Task: estimate the DFT (r2SCAN) result for Ta₂CoIrGe₂ [#26].
Answer: average distance between Ir and its 4 nearest neighbours 2.466 Å

Task: estimate the DFT (r2SCAN) result for Sc₂Ir₃RuAs₄ [#21].
Answer: average distance between Ir and its 4 nearest neighbours 2.453 Å